DFT results

formula; symmetry; lab value; theory; result
Al2O3; Pbca; Al2O3 (phase not stated): cohesive energy = 3076 kJ/mol (298 K, standard enthalpy of atomisation), density = 3.9 g/cm³ (fiber); r2SCAN; "formation energy relative to the convex hull 52 meV per atom; atomisation energy per atom 6.40 eV per atom; density 4.03 g/cm^3"
hexagonal scandium chromium carbide ScCrC2; P63/mmc; -; r2SCAN; "ωp 3.40 eV; vF,rms 3.56 ×10⁵ m/s; figure of merit ρ0λ 15.6 ×10⁻¹⁶ Ω m²; smallest principal plasma frequency 2.83 eV; largest intraband plasma frequency 3.66 eV; resistivity–mean free path product along the best axis 13.2 ×10⁻¹⁶ Ω m²"
orthorhombic lithium samarium germanide LiSmGe2; Pnma; -; r2SCAN; "single-crystal elastic constant C44 54.1 GPa; single-crystal elastic constant C55 40.1 GPa; single-crystal elastic constant C66 62.8 GPa"
monoclinic C8H17BrN2; P21; -; r2SCAN+rVV10; "shear modulus of elasticity 4.6 GPa; Young's modulus 12.4 GPa; Poisson's ratio σ 0.34; density 1.58 g/cm^3; bulk modulus 12.9 GPa; universal anisotropy index A^U 0.59"